Computed values

r²SCAN gives Ga₂TiSc₈ [#12] an electric field gradient Vzz at Ti of -1.67 ×10²¹ V/m², a titanium electric field gradient (EFG) asymmetry parameter of 0.55, a size of the Ti NMR quadrupolar coupling CQ of 9.98 MHz, a max. NQR freq. (Ti) of 2.07 MHz, an electric field gradient Vzz at Ga of 0.86 ×10²¹ V/m² and a gallium electric field gradient (EFG) asymmetry parameter of 0.85. r2SCAN+rVV10 gives Tl2PaBr4Cl2 [C2/m] an electric field gradient Vzz at Cl of 0.92 ×10²¹ V/m², a chlorine electric field gradient (EFG) asymmetry parameter of 0.49, a size of the Cl NMR quadrupolar coupling CQ of 1.81 MHz and a max. NQR freq. (Cl) of 0.942 MHz. r²SCAN predicts that Au₃MgSr₂Ge₄ [#115] has an electric field gradient Vzz at Sr of 3.36 ×10²¹ V/m², a strontium electric field gradient (EFG) asymmetry parameter of 0.09, a size of the Sr NMR quadrupolar coupling CQ of 24.7 MHz, a max. NQR freq. (Sr) of 4.12 MHz, an electric field gradient Vzz at Mg of -0.80 ×10²¹ V/m² and a magnesium electric field gradient (EFG) asymmetry parameter of 0.00. r2SCAN+rVV10 predicts that PaHI₆ [#12] has an electric field gradient Vzz at Pa of 21.6 ×10²¹ V/m², a protactinium electric field gradient (EFG) asymmetry parameter of 0.14, an electric field gradient Vzz at H of 0.45 ×10²¹ V/m², a hydrogen electric field gradient (EFG) asymmetry parameter of 0.13, a size of the H NMR quadrupolar coupling CQ of 0.031 MHz and a max. NQR freq. (H) of 0.024 MHz. r2SCAN+U predicts that MnAs₂O₆ [#162] has an electric field gradient Vzz at Mn of -1.82 ×10²¹ V/m², a manganese electric field gradient (EFG) asymmetry parameter of 0.00, a size of the Mn NMR quadrupolar coupling CQ of 14.5 MHz, a max. NQR freq. (Mn) of 4.35 MHz, an electric field gradient Vzz at As of 1.85 ×10²¹ V/m² and an arsenic electric field gradient (EFG) asymmetry parameter of 0.00. r²SCAN gives GdK₃F₆ [#14] an electric field gradient Vzz at Gd of 5.42 ×10²¹ V/m², a gadolinium electric field gradient (EFG) asymmetry parameter of 0.45, a size of the Gd NMR quadrupolar coupling CQ of 167 MHz and a max. NQR freq. (Gd) of 86.0 MHz. r2SCAN+U gives FeMnSi₂O₆ [#15] an electric field gradient Vzz at Si of -2.59 ×10²¹ V/m² and a silicon electric field gradient (EFG) asymmetry parameter of 0.23. r²SCAN predicts that ReEuH₉ [#63] has an electric field gradient Vzz at Eu of -5.12 ×10²¹ V/m², a europium electric field gradient (EFG) asymmetry parameter of 0.66, a size of the Eu NMR quadrupolar coupling CQ of 112 MHz, a max. NQR freq. (Eu) of 31.3 MHz, an electric field gradient Vzz at Re of -2.14 ×10²¹ V/m² and a rhenium electric field gradient (EFG) asymmetry parameter of 0.37. r²SCAN gives InScTl₂F₆ [#148] an electric field gradient Vzz at In of 2.24 ×10²¹ V/m², an indium electric field gradient (EFG) asymmetry parameter of 0.00, a size of the In NMR quadrupolar coupling CQ of 41.7 MHz, a max. NQR freq. (In) of 6.95 MHz, an electric field gradient Vzz at F of 1.96 ×10²¹ V/m² and a fluorine electric field gradient (EFG) asymmetry parameter of 0.27. r²SCAN gives Ni9CuGa2 [P4/mmm] an electric field gradient Vzz at Cu of -0.20 ×10²¹ V/m², a copper electric field gradient (EFG) asymmetry parameter of 0.00, a size of the Cu NMR quadrupolar coupling CQ of 1.06 MHz, a max. NQR freq. (Cu) of 0.530 MHz, an electric field gradient Vzz at Ga of -0.36 ×10²¹ V/m² and a gallium electric field gradient (EFG) asymmetry parameter of 0.00. r²SCAN gives LaHfCuAs3 [P21/m] an electric field gradient Vzz at La of 5.01 ×10²¹ V/m², a lanthanum electric field gradient (EFG) asymmetry parameter of 0.98, a size of the La NMR quadrupolar coupling CQ of 25.0 MHz, a max. NQR freq. (La) of 4.79 MHz, an electric field gradient Vzz at Hf of -4.73 ×10²¹ V/m² and a hafnium electric field gradient (EFG) asymmetry parameter of 0.15. r²SCAN gives Ca2YGaO [P4/mmm] an electric field gradient Vzz at Ga of -0.28 ×10²¹ V/m², a gallium electric field gradient (EFG) asymmetry parameter of 0.00, a size of the Ga NMR quadrupolar coupling CQ of 1.15 MHz, a max. NQR freq. (Ga) of 0.575 MHz, an electric field gradient Vzz at O of 1.48 ×10²¹ V/m² and an oxygen electric field gradient (EFG) asymmetry parameter of 0.00. r²SCAN gives TaUCsO₆ [#74] an electric field gradient Vzz at Cs of -1.00 ×10²¹ V/m², a cesium electric field gradient (EFG) asymmetry parameter of 0.71, a size of the Cs NMR quadrupolar coupling CQ of 0.083 MHz, a max. NQR freq. (Cs) of 0.017 MHz, an electric field gradient Vzz at U of 3.21 ×10²¹ V/m² and a uranium electric field gradient (EFG) asymmetry parameter of 0.28. r²SCAN predicts that KIrHF₆ [#1] has an electric field gradient Vzz at K of -1.78 ×10²¹ V/m², a potassium electric field gradient (EFG) asymmetry parameter of 0.54, a size of the K NMR quadrupolar coupling CQ of 2.60 MHz, a max. NQR freq. (K) of 1.36 MHz, an electric field gradient Vzz at H of 0.83 ×10²¹ V/m² and a hydrogen electric field gradient (EFG) asymmetry parameter of 0.37. r2SCAN+rVV10 gives PuSBr [#59] an electric field gradient Vzz at S of 0.95 ×10²¹ V/m², a sulfur electric field gradient (EFG) asymmetry parameter of 0.23, a size of the S NMR quadrupolar coupling CQ of 1.60 MHz, a max. NQR freq. (S) of 0.805 MHz, an electric field gradient Vzz at Br of -8.32 ×10²¹ V/m² and a bromine electric field gradient (EFG) asymmetry parameter of 0.16. r²SCAN predicts that Pt₉Ca₂Ba [#166] has an electric field gradient Vzz at Ba of 12.3 ×10²¹ V/m², a barium electric field gradient (EFG) asymmetry parameter of 0.00, a size of the Ba NMR quadrupolar coupling CQ of 70.5 MHz, a max. NQR freq. (Ba) of 35.2 MHz, an electric field gradient Vzz at Ca of 0.39 ×10²¹ V/m² and a calcium electric field gradient (EFG) asymmetry parameter of 0.00. r2SCAN+rVV10 gives MnAgCs₂Se₄ [#70] an electric field gradient Vzz at Mn of 0.59 ×10²¹ V/m², a manganese electric field gradient (EFG) asymmetry parameter of 0.23, a size of the Mn NMR quadrupolar coupling CQ of 4.73 MHz, a max. NQR freq. (Mn) of 1.40 MHz, an electric field gradient Vzz at Se of -17.8 ×10²¹ V/m² and a selenium electric field gradient (EFG) asymmetry parameter of 0.84. r²SCAN gives Ni₁₅Fe₄Sb [#123] an electric field gradient Vzz at Sb of 6.68 ×10²¹ V/m², an antimony electric field gradient (EFG) asymmetry parameter of 0.00, a size of the Sb NMR quadrupolar coupling CQ of 87.7 MHz and a max. NQR freq. (Sb) of 26.3 MHz. r²SCAN gives AgAu2Zn4 [P21/m] an electric field gradient Vzz at Ag of 5.59 ×10²¹ V/m² and a silver electric field gradient (EFG) asymmetry parameter of 0.63. r²SCAN gives PdNi₄CeH₇ [#216] an electric field gradient Vzz at Ce of 0.00 ×10²¹ V/m², an electric field gradient Vzz at Ni of 0.19 ×10²¹ V/m², a nickel electric field gradient (EFG) asymmetry parameter of 0.00, a size of the Ni NMR quadrupolar coupling CQ of 0.734 MHz, a max. NQR freq. (Ni) of 0.367 MHz and an electric field gradient Vzz at Pd of 0.00 ×10²¹ V/m². r2SCAN+rVV10 gives BeCdTe₂ [#115] an electric field gradient Vzz at Cd of -5.21 ×10²¹ V/m², a cadmium electric field gradient (EFG) asymmetry parameter of 0.00, an electric field gradient Vzz at Be of 0.105 ×10²¹ V/m², a beryllium electric field gradient (EFG) asymmetry parameter of 0.00, a size of the Be NMR quadrupolar coupling CQ of 0.134 MHz and a max. NQR freq. (Be) of 0.067 MHz. r²SCAN predicts that AuSc₅Sb₂ [#55] has an electric field gradient Vzz at Sb of 2.22 ×10²¹ V/m², an antimony electric field gradient (EFG) asymmetry parameter of 0.10, a size of the Sb NMR quadrupolar coupling CQ of 29.2 MHz and a max. NQR freq. (Sb) of 8.73 MHz. r²SCAN gives Sr4PdAg3 [Pmm2] an electric field gradient Vzz at Pd of -4.52 ×10²¹ V/m², a palladium electric field gradient (EFG) asymmetry parameter of 0.86, a size of the Pd NMR quadrupolar coupling CQ of 72.1 MHz and a max. NQR freq. (Pd) of 19.5 MHz. r²SCAN predicts that Ga₂Ru₂YLa [#164] has an electric field gradient Vzz at Ru of 7.76 ×10²¹ V/m², a ruthenium electric field gradient (EFG) asymmetry parameter of 0.00, a size of the Ru NMR quadrupolar coupling CQ of 86.3 MHz, a max. NQR freq. (Ru) of 25.9 MHz, an electric field gradient Vzz at Ga of 13.9 ×10²¹ V/m² and a gallium electric field gradient (EFG) asymmetry parameter of 0.00. r2SCAN+rVV10 predicts that cubic antiperovskite Sr₃AsN has an electric field gradient Vzz at Sr of -23.1 ×10²¹ V/m², a strontium electric field gradient (EFG) asymmetry parameter of 0.00, a size of the Sr NMR quadrupolar coupling CQ of 171 MHz, a max. NQR freq. (Sr) of 28.4 MHz, an electric field gradient Vzz at As of 0.00 ×10²¹ V/m² and an electric field gradient Vzz at N of 0.00 ×10²¹ V/m². r²SCAN predicts that RhNi₂V [#59] has an electric field gradient Vzz at V of 1.61 ×10²¹ V/m², a vanadium electric field gradient (EFG) asymmetry parameter of 0.56, a size of the V NMR quadrupolar coupling CQ of 2.03 MHz, a max. NQR freq. (V) of 0.420 MHz, an electric field gradient Vzz at Ni of -0.36 ×10²¹ V/m² and a nickel electric field gradient (EFG) asymmetry parameter of 0.34. r²SCAN predicts that La₂SrO₄ [#62] has an electric field gradient Vzz at Sr of 4.65 ×10²¹ V/m², a strontium electric field gradient (EFG) asymmetry parameter of 0.35, a size of the Sr NMR quadrupolar coupling CQ of 34.3 MHz and a max. NQR freq. (Sr) of 5.65 MHz. r2SCAN+rVV10 gives C₈H₂₄Ge₂InP [#2] an electric field gradient Vzz at In of -26.0 ×10²¹ V/m², an indium electric field gradient (EFG) asymmetry parameter of 0.85, a size of the In NMR quadrupolar coupling CQ of 485 MHz, a max. NQR freq. (In) of 75.9 MHz, an electric field gradient Vzz at P of -3.94 ×10²¹ V/m² and a phosphorus electric field gradient (EFG) asymmetry parameter of 0.90. r2SCAN+U predicts that MoNpCdO₆ [#102] has an electric field gradient Vzz at Cd of -5.99 ×10²¹ V/m², a cadmium electric field gradient (EFG) asymmetry parameter of 0.98, an electric field gradient Vzz at Mo of -9.36 ×10²¹ V/m², a molybdenum electric field gradient (EFG) asymmetry parameter of 0.50, a size of the Mo NMR quadrupolar coupling CQ of 4.98 MHz and a max. NQR freq. (Mo) of 1.43 MHz. r²SCAN gives Nb₆CS₂ [#14] an electric field gradient Vzz at C of 0.64 ×10²¹ V/m², a carbon electric field gradient (EFG) asymmetry parameter of 0.28, an electric field gradient Vzz at S of 2.17 ×10²¹ V/m², a sulfur electric field gradient (EFG) asymmetry parameter of 0.16, a size of the S NMR quadrupolar coupling CQ of 3.65 MHz and a max. NQR freq. (S) of 1.83 MHz. r2SCAN+rVV10 gives LaBa₂GeS₅ [#36] an electric field gradient Vzz at La of 7.18 ×10²¹ V/m², a lanthanum electric field gradient (EFG) asymmetry parameter of 0.01, a size of the La NMR quadrupolar coupling CQ of 35.7 MHz, a max. NQR freq. (La) of 7.66 MHz, an electric field gradient Vzz at Ge of -9.51 ×10²¹ V/m² and a germanium electric field gradient (EFG) asymmetry parameter of 0.29. r²SCAN gives Sc2Pt2Ga3Ge [Cm] an electric field gradient Vzz at Ge of 3.06 ×10²¹ V/m², a germanium electric field gradient (EFG) asymmetry parameter of 0.98, a size of the Ge NMR quadrupolar coupling CQ of 14.5 MHz and a max. NQR freq. (Ge) of 2.22 MHz.